Crystal	Symmetry	Case	Method	VBM depth below vacuum [eV]
CuNaBrI	P3m1	(11-20) slab, 8.7 Å thin film	DFT-r2SCAN	4.7
MgCd2SSe2	Cmc21	(100) surface, 18.9 Å film	HSE03	6.6